DFT results

We ran r2SCAN ΔSCF on r2SCAN+rVV10 geometries on a surface Hf atom (bonded to 6 O, and to S of the adsorbate; 1.9 Å below the adsorbate-free surface's top heavy atom) beside reacted H2S (split into SH (on Hf) and H (on O)) on hydroxylated monoclinic HfO2(-111), with 2.3 terminal OH, 2.3 bridging OH and 2.3 H2O per nm² (coverage 0.76 per nm²) (remark: its lab check passed, but had no case like this; its calibration, in a metal, may not carry over; other products may be lower; less sure for a transition metal in a compound) and found that its Hf 4f7/2 core ionization energy (relative to the vacuum level of the surface with no adsorbate, calibrated using one experimental peak) is 21.00 eV.